Calculations on Ba3Sr2Sn4O13 (space group Cmcm) with r2SCAN+rVV10 yield a crystallographic density D_x of 6.74 g/cm³, an energy relative to competing phases of 1 meV atom⁻¹ and an atomization energy per atom of 5.40 eV per atom.